Simulation summary

rhombohedral In2Al2BAs5(11-20) slab in R3m, No. 160, 8.0 Å thick film / TM / ionisation energy: 5.07 eV